Calculated properties

We ran HSE06 on r²SCAN geometries on an H atom (neighbours Ga at 1.77 Å (which has 3 O), In at 1.84 Å (5 O), In at 2.44 Å (5 O); nearest O at 2.32 and 2.41 Å) at an O vacancy holding one H (charge 0; as H on metal; the missing O was bonded to 3 In and 1 Ga; nearest metals Ga at 1.7 Å, In at 2.0 Å, In at 2.3 Å, In at 2.5 Å and Ga at 3.4 Å) in amorphous InGaZnO4 (remark: a learned potential made the glass; this form is never the stable one in HSE06) and found that its net s spin on the atom (in its PAW sphere) is 0.002 electrons.
When the gas-phase dissociation Nb(NtBu)(NEt2)3⁻ → Nb(NEt2)3⁻ + NtBu is calculated with ωB97M-V//ωB97X-D3(BJ) (remark: not checked against measurements; the double hybrid and the other functionals disagree), the dissociation energy at 0 K is 5.36 eV.
When a surface O atom (bonded to H and 2 Al; donating an H bond to Cl; 2.4 Å below the adsorbate-free surface's top heavy atom) beside intact adsorbed Si(nPr)Cl3 on non-crystalline Al2O3 carrying 7.2 OH per nm² of surface (coverage 0.90 per nm²) is calculated with HSE06 ΔSCF on r²SCAN+rVV10 geometries (remark: its lab check passed, but had no case like this; one small patch, and a learned potential made the glass; the surface is metastable, as it has a lower form; at best metastable, as a reacted form is lower; a bond of the surface opens), the core-level O 1s binding energy (from the vacuum level of the adsorbate-free surface, calibrated to one measured line) is 538.22 eV and the core-level O 1s binding-energy shift (relative to the substrate's own line) is 2.23 eV.
We ran transition-state theory on ωB97M-V//r²SCAN+rVV10 with a CCSD(T) cluster correction on the reaction P(SiH3)3(g) + Cl* → P(SiH3)2* + SiH3Cl(g) (exchange with a surface group; the two bonds swap partners) at a surface Ge atom next to Si on Cl-covered Si(001)-2×1 (2.36 nm² cell) (remark: not checked against measurements) and found that its log10 of the rate of crossing the barrier in s⁻¹ (from the gas at 1 Torr, per free site, 400 °C) is -6.0, its log10 of the rate of crossing the barrier in s⁻¹ (from the gas at 1 Torr, per free site, 600 °C) is -4.9, its log10 of the rate of crossing the barrier in s⁻¹ (from the gas at 1 Torr, per free site, 800 °C) is -4.2, its log10 of the rate of crossing the barrier in s⁻¹ (from the gas at 1 Torr, per free site, 1000 °C) is -3.7, its log10 of the rate constant of crossing the barrier in s⁻¹ (from the adsorbed state, 400 °C) is 2.7 and its log10 of the rate constant of crossing the barrier in s⁻¹ (from the adsorbed state, 600 °C) is 4.2.
When atomic Tl (isolated, charge 0) (lowest spin-unrestricted state found) is calculated with scalar-relativistic r²SCAN (remark: lacks spin-orbit coupling, which matters here), the net number of unpaired spins is 1.
When the argon interstitial in anatase titanium dioxide (I41/amd, tetragonal) is calculated with r²SCAN with HSE06 band edges (remark: the carriers may be the host's own; a lower state may be missing; the guest may have taken a host atom's site), the highest stable charge is 2 e.
When the dissociation of Ir(cyclo[CCHCHCHCH])* into Ir* and cyclo[CCHCHCHCH]* on the Al/Ir-terminated IrAl(110) surface is calculated with RPBE//rev-vdW-DF2, the activation barrier from the adsorbed reactant is 1.43 eV.
When one Mn atom on a perfect, vacancy-free 1T-SnS2 ML sheet (freestanding) is calculated with HSE06+rVV10 on r²SCAN+rVV10 geometries (remark: not checked against measurements; assumes that the spin changes freely), the barrier to pass through the sheet from where it lands is 2.95 eV.